Simulation summary

Within r2SCAN, Ca2SbH(001) surface (space group P4/nmm) is found to have an ionization energy of 3.48 eV.